* Al₇P₄Sb₃ in R3m, No. 160, at the lattice parameters of Ga₇P₄Sb₃: r²SCAN average distance from each atom to its closest neighbor 2.433 Å, average nearest-neighbor distance at the 4-coordinate Al site 2.495 Å
* ScNb₄Fe₅ in P4/mmm, No. 123, under uniaxial strain of +2.4% in the [100] direction, other dimensions fixed: GGA-PBEsol average distance from each atom to its closest neighbor 2.624 Å, shortest center-to-vertex distance in the Nb coordination polyhedron 2.572 Å, maximum first-shell bond length around niobium 2.649 Å
* Ti₂Se in P6₃/mmc, No. 194, at the lattice parameters of Hf₂Se: r²SCAN average distance from each atom to its closest neighbor 2.756 Å, average nearest-neighbor distance at the 6-coordinate Ti site 2.892 Å
* NbCdI₄ in C2/m, No. 12, [001], [010] shear strain component = +0.75%: r²SCAN+D3(BJ) average distance from each atom to its closest neighbor 2.855 Å, shortest center-to-vertex distance in the Cd coordination polyhedron 3.026 Å, maximum first-shell bond length around cadmium 3.070 Å
* Cu₃AsSe₄ in P4̄3m, No. 215, under uniaxial strain of -3% in the [001] direction, other dimensions fixed: r²SCAN average distance from each atom to its closest neighbor 2.370 Å, shortest center-to-vertex distance in the As coordination polyhedron 2.459 Å, maximum first-shell bond length around arsenic 2.459 Å
* GaBN₂ in Aem2, No. 39, at the lattice parameters of AlBN₂: r²SCAN+rVV10 average distance from each atom to its closest neighbor 1.537 Å, average nearest-neighbor distance at the 3-coordinate Ga site 1.821 Å
* Co₄FePtNi₁₂ in P1̄, No. 2, under uniaxial strain of +2% in the [100] direction, other dimensions fixed: GGA-PBEsol average distance from each atom to its closest neighbor 2.436 Å, shortest center-to-vertex distance in the Ni coordination polyhedron 2.418 Å, maximum first-shell bond length around nickel 2.561 Å
* Fe₃Ge₂ in R3̄m, No. 166, 120° magnetic order: GGA-PBEsol average distance from each atom to its closest neighbor 2.436 Å
* Ba₂BiTaO₆ in Pmm2, No. 25, under uniaxial strain of -3% in the [010] direction, other dimensions fixed: GGA-PBEsol average distance from each atom to its closest neighbor 2.122 Å, shortest center-to-vertex distance in the Bi coordination polyhedron 2.204 Å, maximum first-shell bond length around bismuth 2.359 Å
* Ag2CoNiAl4 in P4mm, on the lattice of Ru2CoNiAl4: r²SCAN average distance from each atom to its closest neighbor 2.496 Å, average nearest-neighbor distance at the 14-coordinate Ag site 2.772 Å
* Bi₂SiN₂O₂ in P3̄m1, No. 164, at the lattice parameters of Bi₂CN₂O₂: r²SCAN average distance from each atom to its closest neighbor 1.923 Å, average nearest-neighbor distance at the 2-coordinate Si site 1.576 Å
* MgHf₂O₅ in Cmcm, No. 63, at the lattice parameters of MgNb₂O₅: r²SCAN average distance from each atom to its closest neighbor 2.004 Å, average nearest-neighbor distance at the 5-coordinate Hf site 2.022 Å
* titanium (Ti) in P6/mmm, No. 191, [112̄0], [11̄00] shear strain component = +3.6%: r²SCAN average distance from each atom to its closest neighbor 2.668 Å, shortest center-to-vertex distance in the Ti coordination polyhedron 2.590 Å, maximum first-shell bond length around titanium 3.027 Å
* SrPdO3 in P63/mmc, on the lattice of SrNiO3: HSE average distance from each atom to its closest neighbor 2.102 Å, average nearest-neighbor distance at the 6-coordinate Pd site 1.954 Å
* Ti₃Co₂Cu in P4/mmm, No. 123, [001], [100] shear strain component = +0.75%: r²SCAN average distance from each atom to its closest neighbor 2.564 Å, shortest center-to-vertex distance in the Co coordination polyhedron 2.547 Å, maximum first-shell bond length around cobalt 2.573 Å
* IrRh₃Pt₁₂ in Imm2, No. 44, at the lattice parameters of IrRh₃Al₁₂: r²SCAN average distance from each atom to its closest neighbor 2.505 Å, mean radius of the first coordination shell around the platinum site 2.717 Å
* NiCoSi₄ in R3̄m, No. 166, at the lattice parameters of IrCoSi₄: r²SCAN average distance from each atom to its closest neighbor 2.352 Å, average nearest-neighbor distance at the 8-coordinate Ni site 2.402 Å
* BaCo3Ni2 in P6/mmm, on the lattice of BaRh3Ni2: GGA-PBEsol average distance from each atom to its closest neighbor 2.606 Å, average nearest-neighbor distance at the 8-coordinate Co site 2.591 Å
* CuCo2Sn2 in Pmma, +1.6% biaxial strain in the (100) plane, other dimensions held: GGA-PBEsol average distance from each atom to its closest neighbor 2.556 Å, shortest center-to-vertex distance in the Sn coordination polyhedron 2.539 Å, maximum first-shell bond length around tin 2.815 Å
* NbW₃S₄Se₄ in Imm2, No. 44, under uniaxial strain of +3% in the [001] direction, other dimensions fixed: r²SCAN+D3(BJ) average distance from each atom to its closest neighbor 2.466 Å, shortest center-to-vertex distance in the Nb coordination polyhedron 2.467 Å, maximum first-shell bond length around niobium 2.569 Å
* TiAl3-type Pd₃In in I4/mmm, No. 139, [100], [001] shear strain component = +2.4%: r²SCAN average distance from each atom to its closest neighbor 2.762 Å, shortest center-to-vertex distance in the Pd coordination polyhedron 2.761 Å, maximum first-shell bond length around palladium 2.920 Å
* ScMn2Al4 in I4/mmm: r²SCAN (remark: doubtful: two programs disagree under PBEsol) average distance from each atom to its closest neighbor 2.606 Å
* AlGeNO₂ in Imma, No. 74, at the lattice parameters of ScGeNO₂: r²SCAN average distance from each atom to its closest neighbor 1.975 Å, average nearest-neighbor distance at the 5-coordinate Al site 2.053 Å
* SbB₃P₃As in Cm, No. 8, at the lattice parameters of AlB₃P₃As: r²SCAN average distance from each atom to its closest neighbor 2.059 Å, average nearest-neighbor distance at the 4-coordinate Sb site 2.503 Å
* Rb₂CsNbO₄ in I4̄2m, No. 121, [001], [100] shear strain component = +1.5%: GGA-PBEsol average distance from each atom to its closest neighbor 2.219 Å, shortest center-to-vertex distance in the Cs coordination polyhedron 3.005 Å, maximum first-shell bond length around cesium 3.006 Å
* AgPS in Pnma, No. 62, [010], [100] shear strain component = +1.5%: HSE average distance from each atom to its closest neighbor 2.186 Å, shortest center-to-vertex distance in the P coordination polyhedron 2.058 Å, maximum first-shell bond length around phosphorus 2.443 Å
* TeAsI in P2₁/m, No. 11, ε_biax = +2.4% in the (100) plane, all other strains zero: HSE06+D3 average distance from each atom to its closest neighbor 2.797 Å, shortest center-to-vertex distance in the As coordination polyhedron 2.678 Å, maximum first-shell bond length around arsenic 3.276 Å
* Pb₂YNbO₆ in C2/m, No. 12, at the lattice parameters of Pb₂LaNbO₆: r²SCAN average distance from each atom to its closest neighbor 2.136 Å, average nearest-neighbor distance at the 6-coordinate Y site 2.319 Å
* Y₆Al₃O₂ in I4/mmm, No. 139, at the lattice parameters of Y₆In₃O₂: r²SCAN average distance from each atom to its closest neighbor 2.578 Å, mean radius of the first coordination shell around the aluminum site 3.234 Å
* Re₃Pb in P4mm, No. 99, at the lattice parameters of Mn₃Pb: r²SCAN average distance from each atom to its closest neighbor 2.588 Å, average nearest-neighbor distance at the 12-coordinate Re site 2.968 Å
* TaNb2Mo8 in C2/m, +2% biaxial strain in the (001) plane, other dimensions held: r²SCAN average distance from each atom to its closest neighbor 2.740 Å, shortest center-to-vertex distance in the Nb coordination polyhedron 2.780 Å, maximum first-shell bond length around niobium 3.235 Å
* LaYO3 in Imma, +2% biaxial strain in the (100) plane, other dimensions held: HSE average distance from each atom to its closest neighbor 2.289 Å, shortest center-to-vertex distance in the La coordination polyhedron 2.353 Å, maximum first-shell bond length around lanthanum 2.480 Å